| crystal | symmetry | functional | E_f [eV atom⁻¹] | experimental value |
|---|---|---|---|---|
| In3Al2P3Sb2 | Imm2 | mBEEF | -0.3 | - |
| alpha-Ta2C | P-3m1 | PBEsol | -0.7 | formation enthalpy = -197.5 kJ/mol (298 K) |